DFT results

MnNi₉Sb₂ (space group P4/mmm), recoil-free γ-ray resonance absorption by antimony-121 / r2SCAN / isomer shift against InSb (Sb): 2.95 mm/s / quadrupole coupling (Sb): -1.10 mm/s / field gradient Vzz (Sb): 2.50 ×10²¹ V/m² / field gradient's asymmetry (Sb): 0.00